nitrogen substituting for oxygen near the interface of amorphous HfO2 on amorphous In2O3, 2.3 Å into the a-In2O3 from interface 1; HSE06 (remark: one site in one model; a metastable level; the glass itself may hold the carrier; includes a wider rearrangement of the stack; its depth differs with its charge; this method missed its lab check); +6/+5 trap level above the valence band edge of amorphous In2O3: 0.95 eV